Computed values

- Nb3VNi4 (I4mm): DFT (LDA) (remark: doubtful: it includes the strain energy of another functional's geometry) energy of mixing from NbNi and VNi in the P4/nmm structure 23.16 meV/atom